First-principles data

Calculations on Ge2Se3S [Cm] with PBE+D3(BJ) yield a GeSe2–GeS2 mixing energy (Ibam endmembers as reference) of 2.980 meV/atom. Calculations on a P_Se center (3-fold site) in Bi2Sb2Se3Te3 [P-1] (1 in 9) with DFT-PBEsol yield a lattice parameter along the a axis of 4.149 Å, a lattice parameter b of 7.226 Å, a unit-cell edge length c of 10.23 Å, an average distance from the dopant site to its 3 nearest neighbors of 2.685 Å and a relative change in volume per atom of -1.055 %. With r2SCAN+D3(BJ), we obtain for TiPtSe2Te2 [Cm] a lattice parameter along the a axis of 13.72 Å, a lattice parameter b of 3.741 Å, a unit-cell edge length c of 6.303 Å, a crystal density of 7.546 g cm⁻³, a mean nearest-neighbour distance of 2.542 Å and a β angle of the conventional unit cell of 116.8 deg. Calculations on the MgZn4SSe4(11-20) surface [R3m] (4.0 Å film) with DFT-PBE yield a surface energy γ of 0.25 J m-2. With MACE-MPA-0 (machine-learned potential), we obtain for Li3Al2GaO6 [C2/m] a volume per atom of 8.1 A^3/atom. With DFT-r2SCAN, we obtain for the TiRuNiAl(110) surface [P4mm] (8.6 Å film) (remark: doubtful: it includes the strain energy of another functional's geometry) a surface energy γ of 2.04 J m-2. Calculations on Ga2AlAs3 [Imm2] with HSE06@PBE yield a calculated energy gap of 1.70 eV. Calculations on Co3NiSi8 [Pm-3m] with DFT (LDA) yield a lattice parameter along the a axis of 5.295 Å. With DFT-PBEsol, we obtain for the (11-20) surface of In2PSb [R3m] (8.8 Å film) a surface energy γ of 0.45 J m-2. With DFT (LDA), we obtain for the (110) surface of zinc-blende SnC [F-43m] (5.4 Å film, hydrogen-capped) a valence band maximum below the vacuum level of 4.85 eV. Calculations on LaTe [I4/mmm] with DFT-PBE yield a mean density of states in a window of roughly ±0.4 eV centred on EF of 0.722 states/eV per atom. Calculations on a sheet of Pb3Si2C3 [P3m1] (1 layer) with DFT-r2SCAN (remark: doubtful) yield an electron work function of 4.02 eV. Calculations on the (100) surface of Hf3Si2 [P4/mbm] (14.0 Å film) with r2SCAN+rVV10 yield a mean density of states in a window of roughly ±0.2 eV centred on EF of 0.721 states/eV per atom. Calculations on a sheet of Mg2H2O3 [P-3m1] (1 layer) with PBE0@PBE yield a calculated direct band gap of 4.942 eV. Calculations on the Os(10-10) surface [P6_3/mmc] (9.4 Å film) with rev-vdW-DF2 yield an electron work function of 4.78 eV. In the lab, the (10-10) surface of Os (P63/mmc) shows a work function of 5.34 eV (single crystal, (10-10) face). With PET-OMat-S (machine-learned potential), we obtain for a neutral V_N center in AlN (36-atom cell, Al-rich) a formation energy E_f of 1.61 eV. With MACE-MPA-0 (machine-learned potential), we obtain for the GaBSb2(11-20) surface [R3m] (4.1 Å film) a surface energy γ of 0.35 J m-2. Calculations on In substituting for Si (site 2 of 2) in SnGe2Si3N8 [C2] (1 in 6) with PBE+D3(BJ) yield a net magnetic moment of the simulation cell (spin only) of 1 μB and a maximum atom-resolved spin moment of 0.173 μB. Calculations on the NaYZnN2(100) surface [I4mm] (7.1 Å film) with DFT-PBE yield a mean nearest-neighbour distance of 2.012 Å, a film thickness (nucleus to nucleus) of 5.431 Å and a shortest interatomic contact of 1.804 Å. Calculations on the (001) surface of wolframite-type ScNbO4 [P2/c] (10.1 Å film) with DFT-PBEsol yield an E_vac − E_CBM of 3.72 eV. With PET-MAD-S 1.6 (machine-learned potential), we obtain for the InGaSb2(11-20) surface [P3m1] (9.1 Å film) a surface energy γ of 0.42 J m-2. With PET-OMat-S (machine-learned potential), we obtain for Al3GaP2As2 [R3m] a volume per atom of 22.2 A^3/atom. Calculations on Nb substituting for Hf (site 1 of 2) in ZrHf3O8 [P-4m2] (1 in 6) with PW91 (remark: doubtful: the moment doesn't fit the electron count, so bands are partly filled on this k-mesh) yield a net magnetic moment of the simulation cell (spin only) of 0.875 μB and a maximum atom-resolved spin moment of 0.638 μB. With DFT-r2SCAN, we obtain for CdZnSn2O6 [R3] (remark: doubtful: it includes the strain energy of another functional's geometry) a formation energy per atom of -1.66 eV/atom. Calculations on Na12Au2CuAgO8 [Amm2] with DFT-PBE yield a volume per atom of 18.3 A^3/atom. Calculations on monoclinic AlNbO4 with HSE06@PBE yield a calculated direct band gap of 5.821 eV. Calculations on Si3Sn2Ge [Cm] with PET-OMat-S (machine-learned potential) yield a volume per atom of 25.7 A^3/atom. Calculations on the alpha-TeO2(001) surface (7.4 Å film) with PBE+D3 yield an E_vac − E_CBM of 2.71 eV. Calculations on an I_Te center (next to 3 Ta) in TaMoSe2Te2 [P3m1] (1 in 8) with PET-OMAD-S (machine-learned potential) (remark: doubtful: it includes the strain energy of another functional's geometry) yield a substitutional energy of -0.20 eV. Calculations on a sheet of HfTi3N4Cl4 [Cmm2] (2 layers) with DFT (LDA) (remark: doubtful) yield an E_vac − E_CBM of 6.14 eV. Calculations on CsRbBi2F8 [P2/m] with DFT-PBEsol yield a bulk modulus of 48 GPa. Calculations on ScInGa2Al4O12 [P1] with DFT-PBEsol yield a crystal density of 4.649 g cm⁻³, a mean nearest-neighbour distance of 1.845 Å, a lattice parameter along the a axis of 6.102 Å, a lattice parameter b of 6.329 Å, a unit-cell edge length c of 6.614 Å and a mean bond length at the In site for 6-fold coordination of 2.145 Å.